Calculated properties

We ran DFT-HSE06 on Pd3O8 [R-3] and found that its formation energy from the elements is 0.08 eV/atom.
We ran DFT-PBEsol on ScNbIn [I4mm] (remark: without LO-TO splitting) and found that its top zone-centre optical mode is 234 cm⁻¹.
When Hf2ZrCN2 [I4/mmm] is calculated with SCAN, the electronic density of states near the Fermi level (within about 0.2 eV) is 0.224 states/eV per atom.
When YGeNO2 [Imma, no. 74] is calculated with DFT-PBEsol, the softest optical mode frequency at q = 0 (negative if unstable) is -58.67 cm⁻¹, the ε_∞ (isotropic average) is 6.204 and the mean long-wavelength refractive index is 2.491.